With first-order quasi-harmonic phonons in HSE06 (with r²SCAN's k-mesh correction), we obtain for perovskite CaHfO$_{3}$ a highest directional linear thermal expansivity at T = 300 K calculated with HSE06 of 12.3 ×10⁻⁶ K⁻¹.